DFT results

The reaction [CO2]H* + RuO4 → [CO2]ORuO2(OH)* at a full inhibitor layer of HCOOH (bound by HCOOH + OH* → CHO2* + H2O; 1.4 per nm²), less one molecule per cell, on methylated amorphous SiO2 (a model of SiOCH), with 2.8 Si-CH3 and 1.4 OH per nm² (1.45 nm² cell) was studied in r²SCAN+rVV10 (remark: not checked against measurements; one patch of a glass that a learned potential made; the slab may have a lower form), where its transition-state energy referenced to the reactants at infinite separation equals 0.34 eV, its activation barrier relative to the adsorbed state equals 0.91 eV and its E(adsorbed products) − E(separated reactants) equals -1.98 eV.